DFT results

V3CrIr4 (space group P4/mmm, No. 123) | DFT-r2SCAN (remark: the magnetic order is undecided) | magnetic moment per atom 0.0 μ_B/atom
Pt11GaS24 (space group R-3, No. 148) | rev-vdW-DF2 | magnetic moment per atom 0.0 μ_B/atom
V15WP64 (space group C2, No. 5) | DFT-r2SCAN | magnetic moment per atom 0.0 μ_B/atom
tetragonal BaCN2 | DFT-r2SCAN | magnetic moment per atom 0.0 μ_B/atom